| Formula | Symmetry | Functional | Result |
|---|---|---|---|
| WMnB$_2$ | Pmc2$_1$ | DFT-PBE | theoretical density 11.35 g/cc; decomposition energy (negative if stable) 13 meV per atom; atomisation energy per atom 6.62 eV atom⁻¹; N(E$_F$) 0.33 per eV per atom |
| Li3LuO3 | R-3c | DFT-HSE06 | computed smallest valence-to-conduction band separation at the same k-point 4.40 eV |
| BiGaO$_3$ | R$\bar{3}$ | DFT-HSE06 | computed band-gap energy 4.33 eV |
| magnesium hafnate | Pnma | DFT-PBE | V/N 11.6 Å3/atom |